Cs3CoF5 (I4/mcm) was studied in r²SCAN+U, where its electron effective mass mn* (density of states) equals 7.6 m₀, its Nc at room temperature equals 5.2e+20 per cm³, its energy separation to the next conduction band of the same spin equals 0.00 eV, its E_CBM(opposite spin) − E_CBM equals 0.02 eV, its mdh* equals 21 m₀ and its NV (300 K) equals 2.5e+21 per cm³.

NaPTeO5 (P-1) was studied in r2SCAN, where its electron effective mass mn* (density of states) equals 2.4 m₀, its Nc at room temperature equals 9.2e+19 per cm³, its energy separation to the next conduction band equals 0.70 eV, its valence-band hole effective mass equals 1.9 m₀, its mdh* equals 3.9 m₀ and its NV (300 K) equals 1.9e+20 per cm³.

C10H9BrN4OS (P-1) was studied in r²SCAN+rVV10, where its electron effective mass mn* (density of states) equals 7.4 m₀, its Nc at room temperature equals 5e+20 per cm³, its energy separation to the next conduction band equals 0.09 eV, its valence-band hole effective mass equals 14 m₀, its mdh* equals 9.8 m₀ and its NV (300 K) equals 7.6e+20 per cm³.

AgGaO(SO4) (C2/c) was studied in r2SCAN, where its electron effective mass mn* (density of states) equals 0.42 m₀, its Nc at room temperature equals 6.7e+18 per cm³, its energy separation to the next conduction band equals 2.58 eV, its valence-band hole effective mass equals 5.0 m₀, its mdh* equals 5.5 m₀ and its NV (300 K) equals 3.2e+20 per cm³.

Cs2B12Br12 (R-3) was studied in r²SCAN+rVV10, where its electron effective mass mn* (density of states) equals 0.59 m₀, its Nc at room temperature equals 1.1e+19 per cm³, its energy separation to the next conduction band equals 2.19 eV, its valence-band hole effective mass equals 2.2 m₀, its mdh* equals 2.2 m₀ and its NV (300 K) equals 8.3e+19 per cm³.

calcium acid pyrophosphate (C2/c) was studied in r2SCAN, where its electron effective mass mn* (density of states) equals 0.53 m₀, its Nc at room temperature equals 9.7e+18 per cm³, its energy separation to the next conduction band equals 1.25 eV, its valence-band hole effective mass equals 5.5 m₀, its mdh* equals 11 m₀ and its NV (300 K) equals 8.7e+20 per cm³.

Within r2SCAN, LiScTiO4 (Imma) is found to have an electron effective mass mn* (density of states) of 1.2 m₀, a Nc at room temperature of 3.2e+19 per cm³, an energy separation to the next conduction band of 0.14 eV, a valence-band hole effective mass of 2.2 m₀, a mdh* of 3.1 m₀ and a NV (300 K) of 1.3e+20 per cm³.

NaBa3MoO6 (C2/c) was studied in r²SCAN+U, where its electron effective mass mn* (density of states) equals 1.1 m₀, its Nc at room temperature equals 2.9e+19 per cm³, its energy separation to the next conduction band of the same spin equals 0.22 eV, its E_CBM(opposite spin) − E_CBM equals 0.43 eV, its valence-band hole effective mass equals 9.0 m₀ and its mdh* equals 7.3 m₀.